Within HSE06 on r2SCAN geometries, the 24 Zn atoms in amorphous InZnO_x (In/Zn = 2/1) (defect-free, melt-quenched sample 5) (remark: such values missed their lab check; a learned potential made the glass) is found to have a ⁶⁷Zn C_Q magnitude averaged over all sites of 22.1 MHz, a site-averaged magnitude of the ⁶⁷Zn NMR quadrupolar coupling C_Q (17 sites with 4 O in the first coordination shell) of 23.3 MHz and a site-averaged magnitude of the ⁶⁷Zn NMR quadrupolar coupling C_Q (7 sites with 5 O in the first coordination shell) of 19.4 MHz.
A Ga atom (bonded to 4 O at 1.78 to 1.92 Å; 2.6 Å from the defect's centre; 0.9 Å into the amorphous In3GaZn2O8 from the interface) at an O vacancy with added H (charge +3; 0.9 Å into the amorphous In3GaZn2O8 from the interface) in a stack of non-crystalline Al<sub>2</sub>O<sub>3</sub> layer over a non-crystalline In<sub>3</sub>GaZn<sub>2</sub>O<sub>8</sub> underlayer was studied in HSE06 ΔSCF (remark: atoms' shifts narrowly missed their lab check; one small model of the interface; includes a wider rearrangement of the stack; atoms move off their sites; the passivant doesn't stay bonded at the defect), where its Ga 2p BE shift (reference: mean peak position inside the amorphous In<sub>3</sub>GaZn<sub>2</sub>O<sub>8</sub>, defect absent) equals 0.49 eV.